DFT results

α-AlF3(01-12) at its sixfold site, reaction AlCl2* + F* + SiCl4(g) → AlCl3* + SiFCl3(g) at a top Al atom (originally bonded to 6 F), 1.92 nm² cell
functional: ωB97M-V//r2SCAN+rVV10
remark: not checked against measurements; a state may be metastable
ΔE of ligand uptake: 0.71 eV